When Er_Si in 4H-carborundum (on the 2a site with 4 C neighbours at a mean 1.88 Å, with the pure elements as reservoirs) is calculated with HSE (remark: the guest's 4f shell is frozen; not checked against measurements), the formation energy with the Fermi level at midgap is 3.37 eV, the stable charge state q at midgap EF is -1 e, the formation energy at the VBM for charge state +1 is 4.01 eV, the formation energy at the VBM for charge state 0 is 4.23 eV and the formation energy at the VBM for charge state -1 is 4.94 eV.
We ran r2SCAN with HSE06 band edges on Sn_Ga in CuAu-I GaAlAs2 (an ordered alloy, with the pure elements as reservoirs) (remark: not checked against measurements) and found that its formation energy with the Fermi level at midgap is 1.03 eV and its stable charge state q at midgap EF is 1 e.
When N on Te's site in 2H-MoTe2 (P63/mmc) (with the pure elements as reservoirs) is calculated with rev-vdW-DF2 with HSE06 band edges (remark: not checked against measurements), the formation energy with the Fermi level at midgap is 0.86 eV and the stable charge state q at midgap EF is -1 e.
We ran rev-vdW-DF2 with HSE06 band edges on Cl_i in rhombohedral moly disulfide (with the pure elements as reservoirs) (remark: a lower state may be missing; not converged with the cell's size; not checked against measurements) and found that its formation energy with the Fermi level at midgap is 2.67 eV and its stable charge state q at midgap EF is -1 e.
When Cd on Zr's site in ZrO2 (P42/nmc) (with the pure elements as reservoirs) is calculated with rev-vdW-DF2 with HSE06 band edges (remark: not checked against measurements), the formation energy with the Fermi level at midgap is 7.56 eV and the stable charge state q at midgap EF is -2 e.
We ran HSE on As_Si in tetragonal GeSi3 (P-4m2) (an ordered alloy, on the 2g site with 2 Si + 2 Ge neighbours at a mean 2.38 Å, with the pure elements as reservoirs) (remark: not checked against measurements) and found that its formation energy with the Fermi level at midgap is 0.11 eV, its stable charge state q at midgap EF is 1 e, its formation energy at the VBM for charge state +1 is -0.35 eV and its formation energy at the VBM for charge state 0 is 0.48 eV.
We ran r2SCAN with HSE06 band edges on Ba on Hf's site in HfO2 (Pca21) (with the pure elements as reservoirs) (remark: not converged with the cell's size; not checked against measurements) and found that its formation energy with the Fermi level at midgap is 5.80 eV and its stable charge state q at midgap EF is -2 e.
We ran HSE on H_i in α-quartz germanium(IV) oxide (P3121) (with the pure elements as reservoirs) (remark: not checked against measurements) and found that its formation energy with the Fermi level at midgap is -0.54 eV, its stable charge state q at midgap EF is 1 e, its formation energy at the VBM for charge state +1 is -3.47 eV and its formation energy at the VBM for charge state -1 is 6.77 eV.